Calculated properties

Formula	Symmetry	Case	Theory	Remark	Result
kyawthuite (BiSbO4)	C2/c	+1.2% shear strain between [010] and [001]	PBEsol	-	E_strained − E_unstrained 0.548 meV atom⁻¹; shearing stress 1.117 GPa
ordered ZnS0.5Se0.5	Pmn2_1, no. 31	under biaxial strain of +1.6% in the (010) plane, other dimensions fixed	Stillinger-Weber (force field)	-	E_strained − E_unstrained 5.859 meV atom⁻¹; average in-plane stress (tensile positive) 2.649 GPa
GeSiO4	P21/c	+1.5% uniaxial strain along [001]	rigid-ion Morse (force field)	-	E_strained − E_unstrained 2.165 meV atom⁻¹; uniaxial stress (tension positive) 5.256 GPa
Co4Hf4Ge7	I4/mmm	-1% biaxial strain in the (001) plane	PBE	-	E_strained − E_unstrained 3.523 meV atom⁻¹; average in-plane stress (tensile positive) -3.779 GPa
CuGaSiO4	Cc	+1% biaxial strain in the (001) plane	SevenNet-l3i5 (machine-learned potential)	doubtful: it relaxed to a cell whose proportions differ from the given one's by over 8%	E_strained − E_unstrained 0.947 meV atom⁻¹; average in-plane stress (tensile positive) 1.306 GPa
carbon	-	2D form, under an in-plane biaxial strain of +3%	Tersoff (force field)	-	E_strained − E_unstrained 52.84 meV atom⁻¹; average in-plane stress (tensile positive) 9.776 N/m
Y6ScGaN8	P2/m	+1.2% biaxial strain in the (001) plane	PET-OMAD-S (machine-learned potential)	-	E_strained − E_unstrained 4.307 meV atom⁻¹; average in-plane stress (tensile positive) 4.247 GPa
wurtzite Si0.5Ge0.5	P6_3mc, no. 186	under biaxial strain of +2.4% in the (10-10) plane, other dimensions fixed	GFN1-xTB (tight binding)	-	E_strained − E_unstrained 13.80 meV atom⁻¹; average in-plane stress (tensile positive) 3.684 GPa
WMoS2Se2	P3m1, no. 156	(0001) plane strained biaxially by +4.5%	PBE+D3(BJ)	-	E_strained − E_unstrained 54.52 meV atom⁻¹; average in-plane stress (tensile positive) 9.895 GPa
Pb3ZrTi2O9	Pmm2, no. 25	+1.5% uniaxial strain parallel to [100]	MACE-MPA-0 (machine-learned potential)	doubtful: it relaxed to a cell whose proportions differ from the given one's by over 8%	E_strained − E_unstrained 0.986 meV atom⁻¹; uniaxial stress (tension positive) 1.357 GPa
PbB2GeO6	R-3, no. 148	under biaxial strain of +3% in the (0001) plane, other dimensions fixed	SevenNet-0 (machine-learned potential)	-	E_strained − E_unstrained 20.17 meV atom⁻¹; average in-plane stress (tensile positive) 8.905 GPa
PtNi3	C2/m, no. 12	-1% uniaxial strain parallel to [010]	MEAM (force field)	-	E_strained − E_unstrained 1.002 meV atom⁻¹; uniaxial stress (tension positive) -2.713 GPa